Crystal, Case, Theory, Remark, "Mo 3d5/2 core-level binding energy (CLBE, Fermi-level reference, aligned to one measured peak) [eV]", Mo 3d5/2 BE shift from the substrate signal [eV], "Mo 3d5/2 CLS in the initial-state approximation, relative to the substrate peak [eV]", Mo 3d5/2 core-level shift from the substrate line (final-state part only) [eV]
bare (110)-oriented molybdenum surface, "surface Mo atom (bonded to H and 10 Mo; level with the adsorbate-free surface's top heavy atom; one of 2 alike) beside reacted MeSH (split into CH3S (on Mo) and H (on Mo)), adsorbate coverage of 0.89 per nm²", r2SCAN ΔSCF on r2SCAN+rVV10 geometries, "its lab check passed, but had no case like this; other products may be lower", 227.75, -0.15, -0.01, -0.14